* bare monoclinic HfO2(-111), reacted Br2 (split into Br (on Hf) and Br (on O)), coverage 0.76 per nm²: r2SCAN on r2SCAN+rVV10 geometries (remark: other products may be lower) vacuum level with the adsorbate relative to that of the adsorbate-free surface 0.16 eV
* alpha-aluminum oxide, H-for-O substitution (H_O), charge state -2, 1 unpaired electron, off-center H, resembling a vacancy-interstitial pair, phonon-carrier scattering neglected, defect concentration 1×10²⁰ cm⁻³: r2SCAN + T-matrix and Boltzmann transport (remark: this method missed its lab check on dopants that give free carriers; the defect's scattering is probably a little low; leaves out scattering by the defect's spin or reorientation) κ_lat perpendicular to c at 300 K 25.5 W m⁻¹ K⁻¹, lattice thermal conductivity along the c axis at 300 K 25.3 W m⁻¹ K⁻¹
* h-boron nitride (P63/mmc), C–vacancy complex (C_B–V_N), expt. lattice, Q = 0: r2SCAN (remark: the vacancy's electrons may be shared out unevenly) atoms-in-molecules (AIM) charge of one nitrogen atom 1.8 Å from the defect's center -1.92 e, atoms-in-molecules (AIM) charge of one nitrogen atom 1.9 Å from the defect's center -1.93 e, mean Bader charge per atom for 2 B atoms lying 1.9 Å from the defect center 1.48 e, mean Bader charge per atom for 2 N atoms lying 2.5 Å from the defect center -2.19 e, mean Bader charge per atom for 2 B atoms lying 2.5 Å from the defect center 2.21 e, atoms-in-molecules (AIM) charge of one boron atom 3.1 Å from the defect's center 2.21 e
* amorphous Ga-Zn mixed oxide with a molar Ga-to-Zn ratio of 1:1, O atom (bonded to 1 Ga and 2 Zn at 1.80 to 1.93 Å), defect-free quenched configuration #5: r2SCAN with semicore states (remark: such values missed their lab check; a learned potential made the glass) C_Q(¹⁷O) 5.47 MHz
* In3AlAs4 (P-43m), Pt on Al's site, an ordered alloy: HSE06 (remark: a lower state may be missing) photoluminescence linewidth at 300 K for recombination of a conduction-band electron with the defect in charge state +1 0.19 eV
* gas-phase silylation Rh(Me-amd)(CO)2 + SiH4 → Rh(SiH3)(CO)2 + HMe-amd, HMe-amd: N,N'-dimethylacetamidine, Me-amd: N,N'-dimethylacetamidinate: r2SCAN-D4//ωB97X-D3(BJ) (remark: not checked against measurements) enthalpy of reaction at 298 K 88.5 kJ/mol
* an extra Sb atom in amorphous Si3N4, charge +1, Fermi level at mid-gap, mean over cells' lowest sites: DD-PBE0 on r2SCAN geometries (remark: not checked against measurements; a learned potential made the glass; the guest binds to a flaw of the glass in some cells) E_sol vs. isolated Sb atom 0.53 eV
* wurtzite AlN (P63mc), Sc on Al's site next to Si on Al's site, charge -1, atom: Si with 3 N at 1.78 to 1.83 Å, 1 Al at 2.56 Å and 1 Sc at 2.59 Å, part of the defect: r2SCAN ΔSCF (remark: such values missed their lab check; the frozen core may make Si's shifts 10 to 20% too large) Si 2p core-level binding energy shift relative to substitutional Si on the Al site in charge state +1 -2.65 eV, initial-state term of ΔE_B(Si 2p) (reference: Si on the Al site, defect charge +1) -2.15 eV, final-state component of the Si 2p CLS (vs. Si_Al with q = +1) -0.50 eV
* a-InGaZnO4 terminated by OH at an areal density of 6.9 nm⁻², band of the scissor of CH2 bonded to C and O (3 modes per cell) at the reacting site after the step O-H* + Si(OEt)4 → O-Si(OEt)3* + EtOH, computational cell 1.2 nm² in area: r2SCAN+rVV10 (remark: not checked against measurements; one small patch, and a learned potential made the glass; the product may have lower forms) infrared band strength per cell for out-of-plane polarisation 3.0 km/mol
* a regular As-As bond with added H near the interface of Al2O3 on As-terminated In0.5Ga0.5As(001), 1.2 Å into the In0.5Ga0.5As from interface 2, the lower As-terminated (001) face of In0.5Ga0.5As against Al2O3: HISS (remark: one site in one model; a lower state of another sort isn't counted; includes a wider rearrangement of the stack; not checked against measurements) binding energy of H relative to a free H atom (positive if bound), charge state 0 before and after binding 2.15 eV, binding energy with respect to free atomic hydrogen for a Fermi level at the In0.5Ga0.5As conduction-band edge (positive means favourable) 2.50 eV
* silicon-doped diamond (Fd-3m, 0.781% of C sites substituted, 1.4×10²¹ cm⁻³), non-SOC calculation, ordered array of neutral impurities, host at its undoped r2SCAN lattice constants: HSE06 on r2SCAN geometries (remark: not checked against measurements) ΔE_VBM (doped minus undoped, host cores aligned) 0.071 eV, fraction of spectral weight preserved at the valence band edge 96 %, VBM weight on Si 2.1 %, shift of the conduction band minimum on doping, referenced to the host atomic cores -0.031 eV, fraction of spectral weight preserved at the conduction band edge 98 %, projection of the CBM state onto Si 2.6 %
* a-SiO2 terminated by OH at an areal density of 4.1 nm⁻², band of the torsion of CH3 bonded to C (one mode per cell) at the reacting site after the step O-H* + SiMe3(NEt2) → O-SiMe2(NEt2)* + CH4, computational cell 1.5 nm² in area: r2SCAN+rVV10 (remark: one small patch, and a learned potential made the glass; the product may have lower forms; less sure, as it couples to atoms that were held) band composition (share of the assigned motion) 72 %